Within DFT (r2SCAN), NbWS4 (P2/m) (remark: doubtful: it includes the strain energy of another functional's geometry) is found to have a ΔH_mix relative to NbS2 (R-3m) and WS2 (R-3m) of 4.710 meV/atom.